{"formula": "Fe4ZrSi3", "sg": "P4/mmm, tetragonal", "xc": "RPA@r2SCAN", "formation enthalpy [eV atom⁻¹]": -0.3}
{"formula": "Ta2VN3", "sg": "P63/mmc, hexagonal", "xc": "BEEF-vdW", "formation enthalpy [eV atom⁻¹]": -0.9}